## the aqueous oxidation of the Si-Sb bond of SiH2(OH)-SbH2 (a cluster model of antimony-doped silicon) by H2O2 with HF, 3 further explicit waters, etchant at 1 mol/L, its parts already together, an alternative to the lowest path found, multistep oxidation
PBE0-D3(BJ)/SMD//B3LYP-D4 results
remark: this method missed its lab check
Gibbs energy barrier at 25 °C (largest rise from the reactants or any minimum reached first): 83.5 kJ/mol

## one N atom on freestanding graphene with a single-ring hole passivated by 6 H atoms, one on each rim atom
r2SCAN+rVV10 results
remark: not checked against measurements
further energy gain over its best ordinary site (at a site where it displaces an atom of the sheet, at coarser settings): 2.16 eV

## bare Ta(110) surface, N atom (in NH2; bonded to 2 H, and to 3 Ta of the surface) of the adsorbed product of the step NH3 → NH2* + H* (NH3 dissociates at a bond to H), surface concentration Γ = 0.81 nm⁻²
PBEsol ΔSCF on r2SCAN+rVV10 geometries results
remark: the product may have lower forms
core-level N 1s binding energy (from the Fermi level, calibrated to one measured line): 398.65 eV

## OH-terminated amorphous Al₂O₃ (7.2 OH nm⁻²), N atom (in C16H41N4Ta; bonded to C and Ta) of reacted Ta(NtBu)(NEt2)3 (turned into C16H41N4Ta (with H2 from the slab, on O)), surface concentration Γ = 0.45 nm⁻²
HSE06 ΔSCF on r2SCAN+rVV10 geometries results
remark: not checked against measurements; one small patch, and a learned potential made the glass; the surface is metastable, as it has a lower form; other products may be lower
core-level N 1s binding-energy shift (relative to N bonded to C and Ta in gaseous Ta(NtBu)(NEt2)3): 0.03 eV

## amorphous In-Ga-Zn-O (In:Ga:Zn = 4:1:1), Ga atom (bonded to 4 O; 2.78 Å from the defect) at interstitial H (charge -1; as H on metal; nearest metals Zn at 1.7 Å, In at 1.8 Å, Ga at 2.8 Å, In at 3.3 Å and In at 3.4 Å)
HSE06 on r2SCAN geometries results
remark: such values missed their lab check; a learned potential made the glass; usually not the lowest form at this charge
quadrupole coupling C_Q of ⁷¹Ga: 11.1 MHz

## Ni₂Al₃(101̄1)-Al surface carrying an atomic O adlayer, 1.21 nm² of surface per periodic cell
rev-vdW-DF2 results
work function (0.8 per nm²): 3.90 eV
mean Bader charge per adsorbate (0.8 per nm²): -1.78 e
work function (2.5 per nm²): 3.95 eV
mean Bader charge per adsorbate (2.5 per nm²): -1.78 e
work function (4.1 per nm²): 3.82 eV
mean Bader charge per adsorbate (4.1 per nm²): -1.78 e

## Me-amd loss from adsorbed Al(Me-amd)(CH₃)₂ on Al-terminated NiAl(100), giving adsorbed Al(CH₃)₂ and adsorbed Me-amd, Me-amd: N,N'-dimethylacetamidinate
optB88-vdW//rev-vdW-DF2 results
remark: the same calculation in rev-vdW-DF2 missed its lab check; the barrier may be far too high, as the path may not begin at the reactant's lowest pose
activation barrier from the adsorbed reactant: 0.70 eV
energy of the transition state relative to the gas-phase reactant: -2.47 eV

## transition state of the gas-phase oxidative addition RhCp(CO) + H2S → RhHCp(SH)(CO), S = 0 pathway
ωB97X-D3(BJ) results
magnitude of the imaginary frequency: 611 cm-1
total Hirshfeld charge on the first reactant's atoms: -0.10 e

## amorphous In-Ga-Zn-O (In:Ga:Zn = 2:1:3), O atom (bonded to 2 In and 2 Zn; 3.31 Å from the defect) at an O vacancy (charge 0; the missing O was bonded to 3 In and 1 Zn; nearest metals In at 1.9 Å, Zn at 2.3 Å, In at 2.4 Å, In at 2.5 Å and Zn at 2.8 Å)
HSE06 on r2SCAN geometries results
remark: such values missed their lab check; a learned potential made the glass; it may ionize in a larger cell
quadrupole coupling C_Q of ¹⁷O: -2.42 MHz

## initially clean Ru(101̄0) with 4.4 O atoms added per nm², recoil ejection of O from the surface, PKA: outermost O with 3 O–Ru bonds to the surface, direction: outward normal, cell: 0.92 nm², temperature: 0 K
r2SCAN+rVV10 on r2SCAN geometries results
remark: the same calculation in r2SCAN missed its lab check on differences between elements' cohesive energies
frozen-atom removal energy (to take neutral O far away with every atom frozen): 6.09 eV

## GeH₄ on Si(111) whose top Si atoms each carry one Cl, coverage 0.87 × 10¹⁴ cm⁻², molecular state
HSE06-D3//r2SCAN+rVV10 results
remark: not checked against measurements
adsorption energy (negative if bound): -0.19 eV

## t-BaTiO₃(001) (space group P4mm) between VN(001) electrodes in short circuit, 16 cation planes thick, ending in TiO2 below and BaO above, rock-salt VN strained to fit the film, abrupt single-domain model, at the top electrode
r2SCAN+rVV10 results
remark: this method missed its lab check; carriers spilled into the film in r2SCAN+rVV10, so barriers and fields reflect a pinned band edge, not the interface; includes any change in the interface's bonding
change in the electron barrier on polarization switching (pointing away from the electrode minus toward it): -0.35 eV
effective screening length: -0.043 Å

## Si₄O₅N₂ in non-crystalline form, reaction Si-O + H2 → Si-H + H-O of one molecule with one Si-O bond, single typical site: bond length 1.63 Å, Si under attack with 2 O and 2 N neighbors, departing O with 2 Si neighbors and a bond angle of 152°
PBE0-D3(BJ) on r2SCAN+rVV10 geometries results
remark: the same calculation in r2SCAN+rVV10 missed its lab check on reaction energies; a learned potential made the glass
reaction energy (from the free gas and the empty glass, negative if favourable): 2.03 eV

## parallel bilayer of CdI2-type ZnCl2 on GaS in AbbA CaB stacking, stacking notation starts at the bottom, capitals mark anions, common in-plane lattice imposed on the layers
optB86b-vdW results
remark: not checked against measurements
valence band maximum relative to the vacuum above: -6.327 eV
conduction band minimum relative to the vacuum above: -3.819 eV

## β-Si₃N₄(0001) covered with NH₂ (6.0 nm⁻²) and NH (6.0 nm⁻²), band of the torsion of NH2 bonded to Hf (2 modes per cell) at the reacting site after the step N-H* + N-Hf(NH2)3* → (N)2Hf(NH2)2* + NH3 (earlier: HfCl4 binds at N-H and loses Cl as HCl, then NH3 replaces the grafted group's Cl with NH2, releasing HCl (three times)), cell covering 1.5 square nanometres
PBEsol results
remark: not checked against measurements; the product may have lower forms; less sure, as it couples to atoms that were held; rough, from few k-points
infrared intensity (per cell, summed over both in-plane directions): 110 km/mol

## aqueous Ge–Ge hydrolysis of the germanium model cluster GeH₂(GeH₃)–GeH₃, no further explicit waters, etchant at 1 mol/L, direct path with no adduct
DLPNO-CCSD(T)/CBS//B3LYP-D4 plus ωB97M-V/SMD solvation results
remark: this method missed its lab check; ωB97M-V's barriers for Ge and SiGe are far above those from measured etch rates
Gibbs energy barrier at 25 °C (largest rise from the reactants or any minimum reached first): 211.8 kJ/mol
log10 of the Eyring rate per bond in s⁻¹ (25 °C, in pure water): -24.3

## Al diffusion along the coincidence interface of Cu(111) with Mo(110), matched at 10:8 surface cells, rotated by 5.3°, Mo strained by 0.3% and -1.7%
PBEsol results
remark: the same calculation in r2SCAN missed its lab check; an idealized interface
migration barrier of the pair of substitutional Al and a vacancy on Cu sites (along [-101]): 0.92 eV
migration barrier of the pair of substitutional Al and a vacancy on Cu sites (along [1-21]): 0.90 eV

## reaction Mo((CH3)3CN)2(N(CH3)2)2(g) + Si2H6(g) → MoSi2(s) + (CH3)3CNH2(g) + CH3C(CH2)CH3(g) + 2 CH3NCH2(g) + 7/2 H2(g) + 1/2 N2(g)
optB88-vdW//rev-vdW-DF2 results
remark: this method missed its lab check, putting depositions too far uphill
electronic reaction energy: 1.11 eV
reaction free energy with each gas at 1 bar (200 °C): -3.11 eV
reaction free energy with each gas at 1 bar (300 °C): -3.89 eV
reaction free energy with each gas at 1 bar (400 °C): -4.67 eV

## dissociation of adsorbed Pt(PF₃) into Pt* and PF₃* on Pt(111)
harmonic transition-state theory on RPBE//rev-vdW-DF2 results
log10 of the forward rate constant in s⁻¹ (200 °C): 3.4
log10 of the forward rate constant in s⁻¹ (300 °C): 5.0
log10 of the forward rate constant in s⁻¹ (400 °C): 6.1
log10 of the backward rate constant in s⁻¹ (300 °C, per site at unit coverages): 9.7

## bilayer of GaSe-type Ga2SSe (S-Ga-Ga-Se from the bottom) on GaSe in AbbA BccB stacking, stacking notation starts at the bottom, capitals mark anions, common in-plane lattice imposed on the layers
rev-vdW-DF2 results
remark: not checked against measurements; sensitive to the choice of valence shells
interlayer spacing between the facing atomic planes: 3.151 Å

## bilayer of a-HfO₂ on top of a-Al₂O₃, Hf atom (bonded to 1 H at 1.90 Å and 5 O at 2.04 to 2.16 Å; bonded to the added H; 1.5 Å into the amorphous HfO2 from the interface) at an O vacancy with added H (charge +1; 0.5 Å into the amorphous HfO2 from the interface) in a stack
r2SCAN ΔSCF on HSE06 geometries results
remark: atoms' shifts narrowly missed their lab check; one small model of the interface; includes a wider rearrangement of the stack; atoms move off their sites; the frozen core made Hf's shifts 21% too large in test molecules
core-level Hf 4f binding-energy shift (relative to the same atom without the defect): -0.11 eV

## amorphous indium zinc oxide with an atomic In:Zn ratio of 1:5, Zn atom (bonded to 4 O; to 5 O without the defect; 3.47 Å from the defect) at an O vacancy holding two H (charge 0; as two H on metals; the missing O was bonded to 4 Zn; nearest metals Zn at 1.9 Å, Zn at 1.9 Å, Zn at 2.3 Å, Zn at 2.4 Å and Zn at 3.1 Å)
r2SCAN results
remark: such values missed their lab check; a learned potential made the glass
quadrupole coupling C_Q of ⁶⁷Zn: 33.1 MHz
field-gradient asymmetry η: 0.24

## the fourth transition state in the aqueous cleavage of the Si-Si bond of SiF3-Si(OH)3 (a cluster model of silicon) by F⁻, 3 further explicit waters, etchant at 1 mol/L, associative path; at this point: Si-O forms and H transfer
ωB97M-V/SMD//B3LYP-D4 results
intrinsic atomic orbital charge on the central Si: 2.03 e
intrinsic atomic orbital charge on the leaving Si: 0.85 e
Si-O Wiberg bond order (forming bond): 0.07

## gaseous IrHF3, name: trifluorohydridoiridium
binary-encounter-Bethe (BEB) theory on G0W0 levels//ωB97X-D3(BJ) results
remark: not checked against measurements
electron-impact ionization rate coefficient (Maxwellian electrons, kT = 2 eV): 8.8e-17 m³/s
electron-impact ionization rate coefficient (Maxwellian electrons, kT = 3 eV): 9.4e-16 m³/s
electron-impact ionization rate coefficient (Maxwellian electrons, kT = 5 eV): 7.8e-15 m³/s
electron-impact ionization rate coefficient (Maxwellian electrons, kT = 10 eV): 5e-14 m³/s